Computed values

V_Si^{0} (site 1 of 6) in Si6Ge5Sn (space group Pm, #6) (24-atom cell, from the pure elements) was studied in optB88-vdW (remark: doubtful: it includes the strain energy of another functional's geometry), where its ΔEf equals 2.1 eV.

Within PBEsol+DMFT, a (100)-cut slab of Co2CaP2 (about 8 Å thick (on the ordered crystal's own axes)) is found to have a largest paramagnetic-state d-shell local moment at long times of 0.316 Bohr magnetons, a maximum instantaneous local moment of a d shell of 1.420 Bohr magnetons and a quasiparticle mass renormalisation of 1.401.

Within HISS, the (100) surface of YZrAs (space group I4/mmm) (6.1 Å film) is found to have a work function Φ of 3.3 eV.

The (010) surface of Cd2ZnSeTe2 (space group Cmc21) (11.4 Å film) was studied in WC, where its calculated min. direct gap equals 1.403 eV.

Within HSE06, the In2Ni4Sr (101) surface (space group I4/mcm, #140) (5.5 Å film) is found to have an electronic DOS in a window of about ±0.2 eV centered on the Fermi energy of 0.363 states/eV per atom.

Ta_Hf in FeV3Hf2 (space group R-3m, #166) (1 in 8) was studied in PET-MAD-S 1.6 (machine-learned potential), where its substitution energy equals -0.1 eV.

AuSrSi (space group P-3m1, #164) was studied in r2SCAN, where its electronic DOS in a window of about ±0.4 eV centered on the Fermi energy equals 0.596 states/eV per atom.

Sb substituting for As (4-fold site) in Ca2Cu4GeAs3 (space group C222) (1 in 9) was studied in r2SCAN, where its unit cell dimension a equals 5.810 Å, its unit cell dimension b equals 5.847 Å, its lattice constant c equals 10.43 Å, its doped-site bond distance d_avg, averaged over the 4 nearest neighbours equals 2.606 Å and its change in cell volume per atom equals 1.718 %.

Within HSE06, Re_Ga in wurtzite GaP (25% Re) is found to have a calculated E_gap (HOMO-LUMO) of 0.000 eV.

Within r²SCAN+SOC, the Ga3ZnHf3 (100) surface (space group C2/m, #12) (9.5 Å film) (remark: doubtful: it includes the strain energy of another functional's geometry) is found to have a surface energy γ of 1.9 J m⁻².

Within r2SCAN, GaAlIn2Se4 (space group Pm, #6) is found to have a hole effective mass (harmonic mean over directions) of 0.341 m_e.

N_O (site 1 of 4) in NiMgP2O7 (space group C2, #5) (1 in 21) was studied in DD-RSH-CAM (remark: doubtful), where its calculated width of the largest electronic gap close to EF equals 4.753 eV.